Simulation summary

With PBE+D3(BJ), we obtain for monoclinic YLuCl6 in No. 5 (uniaxial [100] strain of -0.5%) a calculated smallest direct gap of 4.695 eV.